{"compound": "LaScZn2", "space_group": "P4/mmm", "method": "PBEsol", "compression modulus [GPa]": 65}
{"compound": "tetragonal BVO4", "space_group": "I41/amd", "method": "PET-MAD-S 1.6 (machine-learned potential)", "compression modulus [GPa]": 258}
{"compound": "orthorhombic CsAgCdSe2", "space_group": "Cmme", "method": "SevenNet-0 (machine-learned potential)", "compression modulus [GPa]": 12}
{"compound": "orthorhombic nickel sulfarsenide (NiAsS)", "space_group": "Pmn21", "method": "SevenNet-l3i5 (machine-learned potential)", "compression modulus [GPa]": 96}
{"compound": "trigonal SrCa2Se3", "space_group": "P-3m1", "method": "r²SCAN", "compression modulus [GPa]": 49}
{"compound": "tetragonal magnesium scandium selenide (MgSc2Se4)", "space_group": "I-42m", "method": "MACE-MPA-0+D3(BJ) (machine-learned potential)", "compression modulus [GPa]": 32}
{"compound": "orthorhombic ordered Ba0.5Sr0.5Si2", "space_group": "C2221", "method": "PBEsol", "compression modulus [GPa]": 60}
{"compound": "Hf5S3Se5Te2", "space_group": "P3m1", "method": "rVV10", "compression modulus [GPa]": 35}
{"compound": "orthorhombic Co3Ga2Ge", "space_group": "Cmmm", "method": "PBEsol", "compression modulus [GPa]": 192}
{"compound": "orthorhombic Pb4SSe2Te", "space_group": "Cmmm", "method": "LDA", "compression modulus [GPa]": 57}
{"compound": "trigonal NaGaSe2", "space_group": "P-3m1", "method": "BEEF-vdW", "compression modulus [GPa]": 43}
{"compound": "tetragonal Pd3PtSi2", "space_group": "I-42d", "method": "PBEsol", "compression modulus [GPa]": 193}
{"compound": "Cs3KPb4O6", "space_group": "R3", "method": "MACE-MPA-0 (machine-learned potential)", "compression modulus [GPa]": 19}
{"compound": "triclinic SiGe3N4O2", "space_group": "P1", "method": "PBEsol", "compression modulus [GPa]": 112}
{"compound": "tetragonal Zn6SeTe5", "space_group": "P-4m2", "method": "Stillinger-Weber (force field)", "compression modulus [GPa]": 58}
{"compound": "MgAgInGa", "space_group": "Cm", "method": "MACE-MPA-0 (machine-learned potential)", "compression modulus [GPa]": 46}